Computed values

PBE+D3(BJ) gives an antimony-on-niobium substitution (next to 3 S and 3 Se) in trigonal Mo₂Nb₂SSe₇ (#156) (25% Sb) a density of states within about 0.4 eV of the Fermi level of 0.354 states/eV per atom.

WC predicts that rhombohedral H₆LaNd (#166) (remark: doubtful) has a density of states within about 0.4 eV of the Fermi level of 1.135 states/eV per atom and a spin polarisation near the Fermi level of 97.86 %.

BLYP gives a neutral germanium antisite on the molybdenum site (site 2 of 2) in monoclinic GeMo₂Si₇W₂ (#6) (24-atom cell) a density of states within about 0.4 eV of the Fermi level of 0.300 states/eV per atom.

DFT-PBEsol predicts that a neutral hafnium vacancy in hexagonal dihafnium sulfide (#194) (24-atom cell) has a density of states within about 0.4 eV of the Fermi level of 0.522 states/eV per atom.

DFT (LDA) gives L12 AlCo₃ a density of states within about 0.4 eV of the Fermi level of 1.569 states/eV per atom, a spin polarisation near the Fermi level of -57.17 % and a largest spin moment on one atom of 1.242 μB.

DFT-PBE gives a neutral palladium antisite on the nickel site in orthorhombic NiPdSi₂ (#26) (32-atom cell) a density of states within about 0.4 eV of the Fermi level of 0.285 states/eV per atom.

DFT (r2SCAN) gives a neutral hafnium antisite on the indium site in hafnium indium carbide MAX phase (32-atom cell) a density of states within about 0.4 eV of the Fermi level of 0.366 states/eV per atom.

DFT-PBEsol predicts that a neutral molybdenum antisite on the germanium site (next to 3 Ge, 3 Mo, 2 Si and 2 W) in monoclinic Ge₂MoSi₄W₂ (#8) (27-atom cell) has a density of states within about 0.4 eV of the Fermi level of 0.305 states/eV per atom.

DFT-PBEsol predicts that La2BiO2 (I4/mmm) has a density of states within about 0.4 eV of the Fermi level of 0.170 states/eV per atom.

DFT (r2SCAN) predicts that hexagonal Al₃B₈Mg (#191) (remark: doubtful) has a density of states within about 0.4 eV of the Fermi level of 0.098 states/eV per atom.

DFT-PBEsol gives a neutral molybdenum vacancy in trigonal molybdenum phosphide (#156) (under +2.4% of biaxial strain in the (0001) plane, 36-atom cell) a density of states within about 0.4 eV of the Fermi level of 0.439 states/eV per atom.

PBE+D3(BJ) predicts that a bromine-on-selenium substitution (next to 3 Hf) in hexagonal HfSe₄Ta (#187) (1 in 16) has a density of states within about 0.4 eV of the Fermi level of 0.547 states/eV per atom.

rev-vdW-DF2 gives a zirconium-on-niobium substitution (site 3 of 3) in trigonal C₂NbSi (#156) (1 in 9) a density of states within about 0.4 eV of the Fermi level of 0.347 states/eV per atom.

DFT (r2SCAN) predicts that orthorhombic AgPt₂Zn (#47) (under +1% of biaxial strain in the (100) plane ({100} on the underlying tetragonal axes)) has a density of states within about 0.4 eV of the Fermi level of 0.337 states/eV per atom.

DFT-PBEsol gives a tin-on-indium substitution (next to 3 P and 1 Sb) in trigonal In₂PSb (#156) (1 in 18) a density of states within about 0.4 eV of the Fermi level of 0.121 states/eV per atom.

SCAN gives tetragonal CsNa₃ (#123) a density of states within about 0.4 eV of the Fermi level of 0.672 states/eV per atom.

DFT-PBE gives a cadmium-on-bismuth substitution in cubic Bi₂Rb (#227) (6.25% Cd) (remark: doubtful) a density of states within about 0.4 eV of the Fermi level of 0.424 states/eV per atom.

DFT-PBEsol gives tetragonal IrLaSi₃ (#107) a density of states within about 0.4 eV of the Fermi level of 0.318 states/eV per atom.

PW91 predicts that orthorhombic GeSi₃W₂ (#65) has a density of states within about 0.4 eV of the Fermi level of 0.163 states/eV per atom.

DFT (LDA) gives a bismuth-on-niobium substitution (site 1 of 2) in orthorhombic MoNb₂S₈W (#25) (25% Bi) a density of states within about 0.4 eV of the Fermi level of 0.417 states/eV per atom.

SCAN gives ScNbB4 (Pmmm) a density of states within about 0.4 eV of the Fermi level of 0.128 states/eV per atom.

DFT (r2SCAN) predicts that 6R-calcium disilicide has a density of states within about 0.4 eV of the Fermi level of 0.147 states/eV per atom.

DFT-PBE gives a zirconium-on-hafnium substitution in trigonal HfPtSe₃Te (#156) (1 in 4) a density of states within about 0.4 eV of the Fermi level of 0.223 states/eV per atom.

DFT-PBEsol gives a boron-on-silicon substitution (site 6 of 6) in trigonal CSi₃ (#156) (1 in 24) (remark: doubtful: the average over energy may be far from the value at the Fermi level itself, and can even change the other way) a density of states within about 0.4 eV of the Fermi level of 0.135 states/eV per atom.